DFT results

Crystal & Symmetry & Case & Theory & Remark & Result & experiment \\
\hline
ordered ZnSe$_{0.5}$Te$_{0.5}$ & P3m1, no. 156 & neutral Va$_{Te}$ (site 3 of 4), 48-atom cell & DFT-r2SCAN & - & computed largest E$_g$ near the Fermi energy 0.869 eV; computed energy separation between the highest filled and lowest empty states 0.869 eV & undoped ZnSe0.5Te0.5 (alloy, F-43m): band gap 2.12 eV \\
ordered LiIn$_{0.5}$Ga$_{0.5}$S$_2$ & I$\bar{4}$, no. 82 & - & SevenNet-0 (machine-learned potential) & - & elastic tensor component C$_{44}$ 25.70 GPa; Poisson's ratio ν$_H$ in the Hill approximation 0.282; longitudinal sound speed in the polycrystalline material 4.321 km s⁻¹; isotropic aggregate V$_S$ 2.381 km s⁻¹; θ$_D$^el 282.3 K & - \\
RhSbO4 & I41md & - & MACE-MPA-0 (machine-learned potential) & - & heat of formation -1.28 eV/atom & - \\
MnBe$_5$Te$_6$ & Cm, no. 8 & - & DFT (LDA) & doubtful: it includes the strain energy of another functional's geometry & heat of formation -0.20 eV/atom & - \\
ordered Sn$_{0.5}$Ge$_{0.25}$Si$_{0.25}$ & P$\bar{6}$m2, no. 187 & In$_{Si}$, 1 in 8 & DFT-r2SCAN & - & density of states within about 0.4 eV of the Fermi energy 0.108 states/eV per atom & - \\
Ag2CO3 & P21/m & Ru substituting for Ag, 1 in 12 & HSE12s & doubtful: differences from other cells or methods may come from unequal k-meshes, smearings or other settings & maximum spin magnetic moment on a single atom 2.275 μ_B & - \\
Ca2CdI6 & C2/m & - & LDA (VWN) & - & hole eff. mass (directional harmonic avg.) 0.795 m_0 & - \\
Co2NiAg & I4/mmm & (100) surface, 5.4 Å film & DFT-r2SCAN & - & density of states within about 0.2 eV of the Fermi energy 0.942 states/eV per atom; spin polarization near E$_F$ -68.01 %; maximum spin magnetic moment on a single atom 2.109 μ_B & - \\
CaPdNi3B & P6/mmm & C substituting for B, 1 in 6 & DFT-r2SCAN & - & lattice parameter a 5.075 Å; c-axis lattice parameter 7.005 Å; average bond length at the dopant site (6 nearest neighbors) 1.942 Å; relative change in mean atomic volume -0.274 % & - \\
W$_3$GeSi$_5$ & Fmm2, no. 42 & In$_{Si}$ (next to 1 Ge, 4 Si and 5 W), 1 in 15 & MACE-MPA-0 (machine-learned potential) & - & energy of substitution 2.60 eV & - \\
Ge$_6$SiC(11$\bar{2}$0) surface & R3m, no. 160 & 7.6 Å film & DFT-HSE06 & - & EA 4.47 eV & - \\
Zr$_3$GeN & Cmcm, no. 63 & Mo$_{Zr}$ (14-fold site), 1 in 18 & PET-OMAD-S (machine-learned potential) & - & energy of substitution 1.65 eV & - \\
Mg$_2$Hg$_4$MnZnTe$_8$ & I$\bar{4}$2m, no. 121 & - & DFT-r2SCAN & - & hole eff. mass (directional harmonic avg.) 0.159 m_0; maximum spin magnetic moment on a single atom 4.513 μ_B; formation energy referenced to the P$\bar{4}$m2 phases of MgHg$_2$ZnTe$_4$ and MgHg$_2$MnTe$_4$ -1.595 meV atom⁻¹ & - \\
ordered W$_{0.75}$Mo$_{0.25}$S$_{1.25}$Te$_{0.75}$ & P3m1, no. 156 & neutral Va$_{S}$ (site 1 of 5), 36-atom cell, from the pure elements & rVV10 & - & ΔE$_f$ 3.47 eV & - \\
MnSn$_2$ & I4/mcm, no. 140 & - & MACE-MPA-0 (machine-learned potential) & - & heat of formation -0.02 eV/atom & formation enthalpy -0.0947 eV/atom (tetragonal, 298 K) \\
D022 NbAl$_3$ & - & Mg$_{Nb}$, 1 in 9 & DFT-HSE06 & - & density of states within about 0.4 eV of the Fermi energy 0.146 states/eV per atom & - \\